Within RPBE, ClFe₂N (P3m1) (at the lattice parameters of Co₂NCl) is found to have a density of states within about 0.2 eV of the Fermi level of 0.461 states/eV per atom, a mean Fermi velocity of 2.648 10⁵ m/s, a spin polarisation near the Fermi level of 10.43 % and a largest spin moment on one atom of 2.901 μB.
HfNb₃S₈ (P2/m) was studied in r²SCAN (remark: doubtful: it includes the strain energy of another functional's geometry), where its energy relative to the P-3m1 order equals 0.041 meV/atom.
Within GLLB-SC, Li8GeO6 (R-3) (+1.6% biaxial strain in the (0001) plane, other dimensions held) is found to have an electron effective mass of 0.72 electron masses.
Within MACE-MPA-0 (machine-learned potential), C₃Si₂ (R3m) (-3% equibiaxial strain in (112̄0)) is found to have an energy relative to the unstrained cell of 27.48 meV/atom and a mean in-plane stress, positive in tension of -15.54 GPa.
Au₂CuIn (P4/mmm) was studied in PBEsol, where its density of states within about 0.2 eV of the Fermi level equals 0.304 states/eV per atom and its mean Fermi velocity equals 11.34 10⁵ m/s.
OPtS (R3m) was studied in HSE06, where its calculated band gap equals 2.32 eV.
Within SevenNet-l3i5 (machine-learned potential), MgZnAl4O8 (F-43m) is found to have a shear modulus (Hill average) of 94.48 GPa, a Young's modulus (Hill average) of 242.6 GPa, an elastic constant C11 of 263.7 GPa, an elastic constant C12 of 148.8 GPa and an elastic constant C44 of 131.8 GPa.
YAlO3 (R3) was studied in SevenNet-l3i5 (machine-learned potential), where its lowest optical phonon at the zone centre (negative if imaginary) equals 157.9 cm⁻¹.
Within MACE-MPA-0 (machine-learned potential), WO3 (Cmcm) (+1.5% shear strain between [001] and [100]) (remark: without LO-TO splitting) is found to have a highest zone-center phonon of 867 cm⁻¹.
A sheet of SnSSe (+3% biaxial strain in its plane) was studied in PET-OMAD-S (machine-learned potential), where its lowest optical phonon at the zone centre (negative if imaginary) equals 131.4 cm⁻¹.
Within LDA, ZrTi3Se8 (P-4m2) is found to have a density of states within about 0.4 eV of the Fermi level of 0.450 states/eV per atom.
Within PBE, C₅Si₄Sn (P3m1) (uniaxially strained by -2% along [11̄00]) is found to have a volume of 11.5 Å³ per atom.
Within PBEsol, GePd₄Si (P6̄m2) (at 6 GPa) is found to have a density of states within about 0.2 eV of the Fermi level of 0.447 states/eV per atom.
Within PBE, ScBiO4 (I-4) (remark: doubtful) is found to have an electron effective mass of 2.74 electron masses.
Within PBE, AlCu₂GaO₄ (P3̄m1) is found to have an electron effective mass of 0.52 electron masses.
tetragonal BiOCl (P4/nmm) (+2% uniaxial strain along [001], other dimensions held) was studied in LDA, where its calculated smallest direct gap equals 2.905 eV. Experiment gives unstrained BiOCl (P4/nmm) a smallest direct gap of 3.5 eV (298 K, optical absorption).
Within PBEsol, GePd₂Pt₂Si₃ (Pm) (uniaxially strained by -1.5% along [010]) is found to have a longest distance from Pt to its first shell of neighbours of 2.963 Å and a mean transverse strain of 0.635 %.
Within MACE-MPA-0 (machine-learned potential), CuFe₂Ni (P3m1) is found to have a shear modulus (Hill average) of 47.53 GPa, a Young's modulus (Hill average) of 128.2 GPa, an elastic constant C11 of 212.0 GPa, an elastic constant C12 of 129.2 GPa, an elastic constant C13 of 79.21 GPa and an elastic constant C33 of 267.3 GPa.
Within LDA, In₄S₃Se (P3m1) is found to have a volume of 25.6 Å³ per atom.
Within PBE, hexagonal NiSe (-1% equibiaxial strain in (0001)) is found to have a density of states within about 0.2 eV of the Fermi level of 0.677 states/eV per atom, an energy relative to the unstrained cell of 1.524 meV/atom and a mean in-plane stress, positive in tension of -1.879 GPa.
GaN₆Sc₅ (C2/m) was studied in PBEsol, where its formation energy equals -1.75 eV per atom.
Al₅Mg₂ (I4/mmm) was studied in PBEsol, where its volume equals 17.7 Å³ per atom.
Al₅In₃N₂P₂Sb₄ (Cm) was studied in PET-OMat-S (machine-learned potential), where its lowest optical phonon at the zone centre (negative if imaginary) equals 33.88 cm⁻¹.
Within PBE, Al₈CoY₂ (P4/mmm) is found to have a density of 3.783 g/cm³, a mean distance to the nearest neighbour of 2.750 Å, a lattice constant a of 4.216 Å, a lattice constant c of 11.18 Å and a mean distance from the Al site to its first shell of neighbours of 2.905 Å.